* C20H11Cl2F3N4 [P-1, No. 2]: r²SCAN+rVV10 calculated VBM–CBM gap 2.14 eV
* Cs5In(P2Se6)2 [P42/m]: r²SCAN+rVV10 mean atomic volume 32.8 Å^3/atom
* LaCoRuP2 [I-4m2, No. 119]: r2SCAN optical reflectivity R at 450 nm 46 %, optical reflectivity R at 550 nm 49 %, optical reflectivity R at 633 nm 50 %, optical reflectivity R at 650 nm 51 %
* In3ZrSe6 [P2_1/m, No. 11]: r²SCAN+rVV10 avg. Bader vol. (In) 21.1 Å3, avg. Bader vol. (Zr) 13.8 Å3, avg. Bader vol. (Se) 30.9 Å3
* P2TeO6F2 [P-3, No. 147]: r²SCAN+rVV10 C15 -0.6 GPa
* ScNbRuRh [F-43m, No. 216]: r2SCAN real part ε1 of the complex permittivity for 633 nm light 3.1, ε″(633 nm) 19
* Na4AuPu3S8 [C2/m, No. 12]: r2SCAN density of states at the Fermi level with spin-orbit coupling 0.47 per eV per atom
* Mg2Ag3Zn4 [C2/m, No. 12]: r2SCAN maximum ρλ over the transport axes 13.4 ×10⁻¹⁶ Ω m²
* NbRuAs [P-62m, No. 189]: r2SCAN real part ε1 of the complex permittivity for 633 nm light 6.7, ε″(633 nm) 31
* Na2USnS4 [P2/m]: r2SCAN U spin moment magnitude (with SOC) 1.81 μB
* Ca4AlSn3 [I4/mcm, No. 140]: r2SCAN formation energy from the elements -0.65 eV/atom
* Ta2MnNi9 [P4/mmm, No. 123]: r2SCAN shear modulus 104 GPa, Young's modulus 270 GPa, lateral contraction ratio ν 0.29, density 11.1 g/cc, bulk modulus 219 GPa, universal anisotropy index A^U 0.44
* Cs2Ni3VF12 [R-3m, No. 166]: r²SCAN+U ΔE_hull 33 meV/atom, density 4.33 g/cc
* Na2NpTe3 [C2/m, No. 12]: r²SCAN+rVV10 avg. Bader vol. (Na) 10.2 Å3, avg. Bader vol. (Np) 22.3 Å3, avg. Bader vol. (Te) 49.3 Å3
* Ba4Pd3 [I-43d, No. 220]: r2SCAN σ_abs/V for a small spherical nanoparticle in water at λ = 400–700 nm 18 μm²/μm³, σ_abs/V for a small spherical nanoparticle in water at λ = 700–1350 nm 8.2 μm²/μm³
* CaFeRh [Imma, No. 74]: r2SCAN formation energy from the elements -0.19 eV/atom
* Cu3MgV4O14 [P1, No. 1]: r2SCAN ΔE_hull 4 meV/atom, atomization energy per atom 5.37 eV/atom, density 3.64 g/cc
* Li2Mg2RhPdZn2 [P-4m2, No. 115]: r2SCAN avg. Bader vol. (Li) 3.4 Å3, avg. Bader vol. (Mg) 6.4 Å3, avg. Bader vol. (Rh) 30.3 Å3, avg. Bader vol. (Pd) 29.7 Å3, avg. Bader vol. (Zn) 18.9 Å3
* Ti2VS6 [P-1, No. 2]: HSE06 calculated VBM–CBM gap 0.47 eV
* Zr3Co2Si7 [P2/m]: r2SCAN zz component of the Co electric-field-gradient tensor in its principal axis system -1.65 ×10²¹ V/m², ηQ(Co) 0.35, magnitude of the Co quadrupole coupling constant 16.7 MHz, Co NQR frequency ν_NQR (highest line) 3.54 MHz
* LaAu3Al2 [Cmmm, No. 65]: r2SCAN plasma energy ħω_p 5.52 eV, root-mean-square Fermi velocity 7.52 ×10⁵ m/s, product of electrical resistivity ρ and carrier mean free path λ 12.9 ×10⁻¹⁶ Ω m², lowest Drude plasma frequency 5.04 eV, maximum Drude plasma frequency 5.81 eV, best-axis ρλ 11.7 ×10⁻¹⁶ Ω m²
* Li8NbO6 [P-1]: r2SCAN electron effective mass along the a axis 2.6 m₀, me* (10° from c*) 37 m₀
* MnH2Cl4 [C2/m, No. 12]: r²SCAN+U+rVV10 mean atomic volume 19.8 Å^3/atom
* PbCu2SiS4 [P3221]: r2SCAN Si–S nearest-neighbor distance 2.13 Å, Cu–S nearest-neighbor distance 2.28 Å, Pb–S nearest-neighbor distance 3.02 Å